Simulation summary

TlOBr in #59 (in the unit cell of TlOCl) was studied in LDA (VWN), where its calculated band gap equals 0.47 eV.
Ti5Co3 in #123 (external pressure of 3 GPa) was studied in r²SCAN, where its a-axis length equals 2.973 angstrom, its unit-cell edge length c equals 12.59 angstrom, its density equals 6.213 g cm⁻³, its average nearest-neighbor distance ⟨dNN⟩ equals 2.575 angstrom, its distance from cobalt to the closest atom in its first coordination shell equals 2.564 angstrom and its first-shell Co bond distance (max.) equals 2.973 angstrom.